DFT results

## Ba3Sb2O (Pbam, #55), N(O)
r2SCAN+rVV10 with HSE06 band edges results
number of unpaired electrons in the 0 charge state: 1
number of unpaired electrons in the -1 charge state: 0.00